First-principles data

GGA-PBEsol predicts that NaSbO₂ (space group C2/c) (remark: doubtful: it relaxed to a cell whose proportions differ from the given one's by over 8%) has an electron effective mass of 0.40 electron masses.
WC gives NaRhS2 (space group P-3m1) an electron effective mass of 0.36 electron masses.
r²SCAN gives MgCd2Hg2Se5 (space group Imm2) an electron effective mass of 0.07 electron masses.
DFT-LDA gives PbGe₂Si₃N₈ (space group R3̄m) an electron effective mass of 0.31 electron masses.
GGA-PBEsol predicts that KLaIn2I5Cl (space group P1) (remark: doubtful) has an electron effective mass of 3.88 electron masses.
r²SCAN predicts that MgBe₂ZnSe₂S₂ (space group P2) has an electron effective mass of 0.39 electron masses.
GGA-PBEsol gives Al₂Ga₂SnAs₂Se (space group C2) an electron effective mass of 0.06 electron masses.
r²SCAN predicts that FrRuCl₆ (space group R3̄) (remark: not the ground state; doubtful) has an electron effective mass of 1.82 electron masses.